DFT results

* Ba₅AuZn₄ (P4/mmm, #123), uniaxial [100] strain of +1.5%, laterally clamped: AM05 density of states N(E) averaged over approximately E_F ± 0.2 eV 0.811 states/eV per atom
* La₃Ag₂NiGa₂Sn (Amm2, #38): r2SCAN calculated band gap 0.00 eV
* KNiCl₃ (Pm-3m, #221), keeping the KHgCl₃ lattice: r2SCAN Poisson's ratio (Voigt–Reuss–Hill average) 0.149, v_L (polycrystal) 3.071 km s⁻¹, transverse wave speed c_T in a polycrystalline solid 1.972 km s⁻¹, Debye temperature from elastic constants 209.3 K
* Ni9ZnAs2 (P4/mmm): PBEsol bulk modulus B 209 GPa
* KAgO₂ (Pmmm, #47), (001) plane strained biaxially by -3%, remaining dimensions unchanged: HSE06 effective mass of electrons 0.70 mₑ
* Al₂GaP₂As (I4mm, #107), +1% (110) biaxial strain: PBEsol density of states N(E) averaged over approximately E_F ± 0.2 eV 0.432 states/eV per atom, strain energy per atom 2.158 meV/atom, ⟨σ_∥⟩ (tension positive) 2.035 GPa
* Cu₂CdGeTe₄ (C2, #5): r2SCAN cell volume per atom 28.8 Å³ per atom
* Ag3AsS4 (Pmn21), +4.5% shear strain between [100] and [010]: MS-B86bl effective mass of electrons 0.16 mₑ
* Hg2Ge2Sb3P (C2): PBEsol cell volume per atom 28.5 Å³ per atom
* Cs2K2Zn4Sb3P (Cm), +1.6% uniaxial strain along [001]: SevenNet-0+D3(BJ) (machine-learned potential) cell volume per atom 30.9 Å³ per atom
* LaAu₆Si₂ (P4/mmm, #123): HSE06 density of states N(E) averaged over approximately E_F ± 0.2 eV 0.324 states/eV per atom
* Mg2ScCd (I4/mmm): PET-OMat-S (machine-learned potential) stiffness matrix element C44 41.40 GPa, Poisson's ratio (Voigt–Reuss–Hill average) 0.296, v_L (polycrystal) 4.460 km s⁻¹, transverse wave speed c_T in a polycrystalline solid 2.400 km s⁻¹, Debye temperature from elastic constants 284.2 K